Computed values

crystal	symmetry	case	theory	average distance from each atom to its closest neighbor [angstrom]	film thickness (nucleus to nucleus) [angstrom]	minimum interatomic distance [angstrom]
Au₅Cu₄Ga₂	C2/m	(100) surface, 4.3 Å thick film	DFT-PBEsol	2.555	3.353	2.505
HfCo2Al5	I4/mmm	(100) surface, 5.9 Å film	DFT-r2SCAN	2.469	4.044	2.330
Ta₂Nb₇	C2/m	(010) surface, 9.3 Å thick film	DFT-r2SCAN	2.758	6.849	2.743
Ti₆ZnTe₂	P6̄2m	(101̄0) surface, 6.1 Å thick film	DFT-r2SCAN	2.607	4.345	2.479
α-Ga₂O₃	-	(112̄0) surface, 10.0 Å thick film	DFT-HSE06	1.889	9.496	1.800
LaRu	P63/mmc	(11-20) surface, 9.7 Å film	DFT-r2SCAN	2.661	7.394	2.422
SrCa₂Pd₂	P4/mbm	(100) surface, 7.9 Å thick film	DFT-r2SCAN	2.984	6.783	2.789
Ti₂TaW₂Mo₄	C2/m	(100) surface, 19.1 Å thick film	DFT-r2SCAN	2.662	18.11	2.500